crystal; symmetry; case; theory; remark; result
stannite CCdTS; I-42m, tetragonal; Bi substitutional on Cd, substituted fraction x = 1/4; r²SCAN; -; "a 5.650 Å; lattice constant c 10.91 Å; mean dopant–neighbour distance over the 4 closest atoms 2.717 Å; volume change per atom 2.664 %"
intermetallic Ag13In3; Amm2, orthorhombic; -; r2SCAN+SOC; doubtful; density of states within about 0.4 eV of the Fermi energy 0.252 states/eV per atom
Sc6RuP2; P-62m; -; r²SCAN; -; "a 7.193 Å; lattice constant c 3.864 Å; ρ 4.151 g/cm3; mean nearest-neighbour (NN) spacing 2.754 Å; minimum distance between any two atoms 2.644 Å"
MgCdS2; Pna21; (100) surface, 3.5 Å film; HSE; -; "mean nearest-neighbour (NN) spacing 2.384 Å; film thickness measured between the outermost atomic centers 1.751 Å; minimum distance between any two atoms 2.355 Å"
NaIrPb2O6 (sodium iridium lead oxide); R3, rhombohedral; vanadium substitutional on Pb (site 1 of 2), substituted fraction x = 1/6; r²SCAN; -; density of states within about 0.4 eV of the Fermi energy 0.421 states/eV per atom
LaMn4Se8 (lanthanum manganese selenide); R-3m, rhombohedral; neutral Se vacancy defect (site 2 of 2), vs. pure elements, 26 atoms/cell; GGA-PBEsol; doubtful: the cells may differ in a second way, such as a distortion that only some of them made, so their differences needn't come from the stated change; ΔE_f 1.48 eV
intermetallic MgY4In3; I4/mmm, tetragonal; (100) surface, 13.1 Å slab; N12; doubtful: it includes the strain energy of another functional's geometry; surface energy γ 1.12 J m⁻²
intermetallic TaV4Mo5; P4/mmm, tetragonal; (110) surface, 8.7 Å slab; GGA-PBEsol; -; surface energy γ 2.90 J m⁻²